At the GGA-PBE level, neutral titanium on the hafnium site (TiHf) in hafnium zirconium titanium oxide Hf2ZrTiO8 (C2/m) (36-atom cell, from the pure elements) (remark: doubtful) shows a formation energy E_f of 1.53 eV.

According to GGA-PBE, the (1 1 0) face of lutetium scandium phosphide LuScP2 (P4/mmm) (5.4 Å film) has a work function φ of 4.11 eV.

According to PET-MAD-S 1.6 (machine-learned potential), the (0 0 1) face of tantalum niobium nitride TaNb4N5 (I4/m) (6.5 Å film) has a surface energy per unit area of 1.39 J m-2.

At the GGA-PBEsol level, the (0 1 0) face of tin sulfide SnS (Pnma) (8.0 Å film) shows a theoretical energy gap of 1.08 eV. Experiment gives bulk SnS (Pnma) a band gap of 1.1 eV.

At the GGA-PBE level, a neutral O vacancy (next to 2 Nb) in Sr2TiNbO6 (P4/mmm) (30-atom cell, from the pure elements) (remark: doubtful: it includes the strain energy of another functional's geometry) shows a formation energy E_f of 5.94 eV.

At the r2SCAN+D3(BJ) level, CdPSe3 (R-3) shows a second-order elastic constant C44 of 8.73 GPa and a Poisson's ratio (Voigt–Reuss–Hill average) of 0.256.

According to GGA-PBE, a (100) film of In3PAsSb (about 9 Å thick ({100} on the underlying tetragonal axes)) has a unit-cell edge length a of 4.431 Å, a lattice constant b of 18.75 Å, a mean NN distance of 2.650 Å and a vertical distance between the top and bottom atoms of 7.299 Å.

According to GGA-PBE, hcp Cu(0001) (P63/mmc) (8.4 Å film) has a slab thickness between the outermost nuclei of 6.267 Å and a shortest interatomic contact of 2.564 Å.